* Sr3MgFe2O9 (space group P-3m1), biaxial ε∥ = -4.5%, (0001) plane: LAK mean electron mass 0.63 m_e
* Rb4O8ICl3 (space group Imm2), -2% uniaxial strain along [010]: PET-OMAD-S (machine-learned potential) volume 20.1 Å³/atom
* LaPd2 (space group Fd-3m), constrained to the YbPd2 lattice: LDA density of states within about 0.2 eV of the Fermi level 0.554 states/eV per atom
* ordered GeSe0.25Te0.75 (space group Pm), under uniaxial strain of +1.6% in the [100] direction: LDA energy relative to the unstrained cell 0.851 meV/atom, uniaxial stress, positive in tension 0.816 GPa